When the initial uptake of bis(ethylcyclopentadienyl)ruthenium after the inhibitor butylphosphonic acid (100 Pa; a full layer wherever it stays) on bare Mo(110) against SiOCH (modelled by methylated amorphous SiO2 with 2.8 Si-CH3 and 1.4 OH per nm²) (precursor pressure of 10 Pa) is calculated with transition-state theory on r²SCAN+rVV10 (no better than guessing on published processes) (remark: this method missed its lab check on sticking probabilities; first steps on ideal surfaces, not a film's selectivity; one patch of a glass that a learned potential made; the slab may have a lower form; this approach missed its lab check on selectivity; uptake on Mo(110) may be too low), the log10 of the uptake rate ratio of Mo(110) to SiOCH at 150 °C is -77.1, the log10 of the uptake rate ratio of Mo(110) to SiOCH at 250 °C is -62.4 and the log10 of the uptake rate ratio of Mo(110) to SiOCH at 350 °C is -52.4.